First-principles data

* low-density amorphous structure of InGaZnO4 at 4.75 grams per cubic centimetre, O atom (of a hydroxyl; neighbours Ga at 1.93 Å (which has 4 O), In at 2.13 Å (5 O); H at 1.000 Å; 1.0 Å from the defect) at interstitial H (charge -1; as a hydroxyl; nearest metals Ga at 2.4 Å, In at 2.5 Å, Zn at 2.7 Å, In at 2.9 Å and In at 3.0 Å): r2SCAN meta-GGA (remark: such values missed their lab check; a learned potential made the glass; metals trap two of the electrons, and in HSE06 such forms are almost never as stable as charge +1) nuclear quadrupole coupling constant C_Q of ¹⁷O -4.14 MHz, asymmetry parameter η of the electric field gradient tensor 0.63